DFT results

Calculations on the band of the Hf-N stretch of NH2 bonded to Hf and N (mixed with the symmetric Hf-N stretch of NH2 bonded to Hf and Si; one mode per cell) at the reacting site after the step N-HfCl3* + N2H4 → N-HfCl2(NHNH2)* + HCl (earlier: HfCl4 binds at N-H and loses Cl as HCl) on β-phase Si3N4 (0001) surface with areal densities of 6.0 NH2/nm² and 6.0 NH/nm² (1.5 nm² cell) with PBEsol (remark: the product may have lower forms) yield a mean length of the stretching bonds of 2.285 Å.

Calculations on the band of the Ga-O stretch of O bonded to two Ga and In (one mode per cell) at the reacting site before the step O-GaMe2* + H2O → O-GaMe(OH)* + CH4 (earlier: GaMe3 binds at O-H and loses Me as CH4) on amorphous InGaZnO4 surface carrying 6.9 × 10¹⁴ OH/cm² (1.2 nm² cell) with PBEsol (remark: one small patch, and a learned potential made the glass) yield a mean length of the stretching bonds of 1.886 Å.

With r²SCAN+rVV10, we obtain for the band of the Si-Cl stretch of Cl bonded to Si (one mode per cell) at the reacting site after the step GeCl4(g) → GeCl3* + Cl* (at two bonded surface atoms (bare Si and bare Si)) on otherwise hydrogen-covered silicon (110) face (1.3 nm² cell) (remark: the product may have lower forms) a mean length of the stretching bonds of 2.079 Å and a Cartesian force constant between the bond's two atoms (along the bond) of 13.2 eV/Å².

Calculations on the band of the Si-O stretch of OH bonded to Si (mixed with the bend of OH bonded to Si; motion of the slab's own bonds; the lower in wavenumber of 2 such; 2 modes per cell) at the reacting site before the step O-SiMe3* + AlMe2(OiPr) → O-AlMe(OiPr)* + SiMe4 (earlier: SiMe3(NMe2) binds at O-H and loses NMe2 as HNMe2) on hydroxylated (101) face of α-cristobalite SiO2 with 4.9 OH nm⁻² present as single silanols (1.6 nm² cell) with PBEsol yield a mean length of the stretching bonds of 1.640 Å.